formula & space group & system & expt. & theory & result \\
\hline
AuIn15As16 & I-43m & - & - & r2SCAN+rVV10 & net magnetic moment 0.00 μB per atom \\
HgAs2 & I4122 & - & - & r2SCAN+D4 & volume 25.5 Å³ per atom \\
Mg3RhIn & Cmcm & (041)-oriented surface & - & DFT (r2SCAN) & surface energy 1.11 J/m² \\
Sr2AuP & R-3m & - & - & r2SCAN+rVV10 & bulk modulus 36 GPa \\
V6NiRh & Pm-3 & - & - & DFT (r2SCAN) & density 7.50 g/cm³; energy above competing phases 8 meV/atom; cohesive energy 5.03 eV/atom; states at Fermi level 0.93 per eV per atom \\
CoSb3C8N8H20F24 & P1 & - & - & r2SCAN+rVV10 & shear modulus 9 GPa; Young's modulus 24 GPa \\
10H-SiC & P3m1 & - & SiC (phase not stated): formation enthalpy -65.3 kJ/mol (298 K) & r2SCAN+rVV10 & formation energy -0.32 eV per atom \\
Y6MnBi2 & P-62m & (11-20)-oriented surface & - & DFT (r2SCAN) & surface energy 0.94 J/m² \\
Ga2O3 & Cc & - & Ga2O3 (C2/m): band gap 4.9 eV (direct) & hybrid DFT (HSE06) & computed band gap 3.93 eV \\
LuTiO3Br & C2/m & (001)-oriented surface, atoms: as cut, against: SiC & - & band alignment (HSE06, as a correction to r2SCAN) & barrier for electrons from cubic SiC by HSE06 0.98 eV; barrier for holes from cubic SiC by HSE06 1.03 eV; limiting barrier from cubic SiC by HSE06 0.98 eV \\
Sc4TiN5 & I4/mmm & (110)-oriented surface & - & DFT (r2SCAN) & surface energy 1.32 J/m² \\
Pb27Ti2TaO33 & P1 & - & - & r2SCAN+rVV10 & formation energy -1.56 eV per atom \\
C15 LaMg2 & - & - & - & DFT (r2SCAN) & formation energy -0.15 eV per atom \\
NiRu & P4/mmm & - & - & DFT (r2SCAN) & density 11.01 g/cm³; energy above competing phases 189 meV/atom; cohesive energy 5.29 eV/atom; states at Fermi level 1.15 per eV per atom \\
TiPd3Al & Cmcm & neutral Pd vacancy & - & DFT (r2SCAN) & change of the net moment by a vacancy 0.00 μB \\
Sm3GaS6 & Cmc21 & - & - & DFT (r2SCAN) & formation energy -2.02 eV per atom \\
Bi3AsTe6 & Pm & - & - & DFT (r2SCAN) & shear modulus 13 GPa; Young's modulus 31 GPa \\
MoZn5 & Immm & - & - & DFT (r2SCAN) & density 8.20 g/cm³; energy above competing phases 50 meV/atom; cohesive energy 2.17 eV/atom; states at Fermi level 0.37 per eV per atom \\
Cu2MgO4 & I41/amd & (103) surface & - & r2SCAN+U+rVV10 & surface energy 1.26 J/m² \\
BaSn3O4 & P-62c & interstitial Fe & - & the study of a defect (r2SCAN, against HSE06's band edges) & defect's formation energy in mid-gap, under the growth that favours it 2.42 eV; interstitial's formation energy in mid-gap, from its element 2.34 eV \\
BaMnO4 & Pnma & (210)-oriented surface & - & DFT (r2SCAN) & surface energy 0.35 J/m² \\
MoCo23Rh24As24 & Pm & - & - & DFT (r2SCAN) & volume 13.1 Å³ per atom \\
KBa4Sb3O & I4/mcm & (100) surface & - & HSE06, as a correction to r2SCAN+rVV10 & ionisation energy by HSE06 2.71 eV; electron affinity by HSE06 1.07 eV \\
Mg7MnTa16O48 & Fmmm & (010)-oriented surface & - & DFT (r2SCAN) & surface energy 1.25 J/m² \\